DFT results

formula, space group, case, functional, remark, result
rutile SnO2, -, "Ga_Sn, charge +1, no free-carrier scattering, 1e20 defects/cm³", PBEsol (partly with r2SCAN force constants) + T-matrix and Boltzmann transport, the same calculation in r2SCAN missed its lab check on dopants that give free carriers; the defect's scattering is probably a little low, κ_lat perpendicular to c at 300 K 23.2 W m-1 K-1; κL ∥ c at 300 K 31.3 W m-1 K-1
4H-SiC, "P63mc, no. 186", "Ta_C, 4H polytype, quasi-cubic (k) C site, charge +3, Ta relaxed off the site, like an interstitial beside a vacancy, no free-carrier scattering, 1e20 defects/cm³, averaged over directions", HSE06 (partly with r2SCAN force constants) + T-matrix and Boltzmann transport, "the same calculation in r2SCAN missed its lab check on dopants that give free carriers; from a small supercell, whose images affect the defect strongly", lattice thermal conductivity κL at 300 K in the mass-only approximation for defect scattering 139 W m-1 K-1